Computed values

kotulskite (PdTe) in P63/mmc
functional: AM05
electronic DOS in a window of about ±0.2 eV centered on the Fermi energy: 0.514 states/eV per atom
average vF: 5.839 10⁵ m/s

LaInSe2 (lanthanum indium selenide) in Pm
functional: r2SCAN meta-GGA
heat of formation: -1.60 eV/atom

Fe3Cu intermetallic in Cmcm
functional: BEEF-vdW
total magnetic moment per atom: 1.85 μ_B/atom

BaSrO4 (barium strontium oxide) in C2/m, at p = 8 GPa
functional: GW (G₀W₀@HSE06)
reflectivity at 589 nm: 8.644 %
refractive index at a wavelength of 589 nm: 1.833
optical constant k at λ = 589 nm: 0.000
refractive index at a wavelength of 193 nm: 2.101
optical constant k at λ = 193 nm: 0.069

Ba4N4ClF in C2
functional: HSE06 hybrid DFT
calculated energy gap: 0.00 eV

Sc6Zn5Al intermetallic in Cmmm
functional: DFT-LDA
heat of formation: -0.43 eV/atom

CaMgAsO4F in C2/c
functional: HSE06+BSE
lowest direct exciton binding energy: 1.196 eV
n at 589 nm including e–h interaction: 1.756
experiment: refractive index = 1.66 (tilasite, single crystal, at 589 nm, single listed index)

CoIn2Ni2 in I4mm
functional: DFT (PBEsol)
electronic DOS in a window of about ±0.2 eV centered on the Fermi energy: 0.857 states/eV per atom
spin polarisation near the Fermi level: -41.15 %
highest spin moment of any atom: 1.314 Bohr magnetons